LaYGeI2 in P2/m was studied in DFT-LDA (remark: doubtful: it includes the strain energy of another functional's geometry), where its mixing energy relative to La2GeI2 and Y2GeI2 in the R-3m structure equals 11.20 meV/atom.